Simulation summary

Compound, Symmetry, Case, Method, Remark, Surface energy [J/m²]
Cd4Te3O11(TeO3), "P-1, No. 2", (2-10) surface, r²SCAN, -, 0.81
HfGaGe, Cmcm, (131) surface, r2SCAN+rVV10, -, 1.63
Mo3Mn3B4, "Amm2, No. 38", (131) surface, r²SCAN, -, 3.02
ZnIn2PbP4, "I-42m, No. 121", (001) surface, r²SCAN, may be polar, 0.82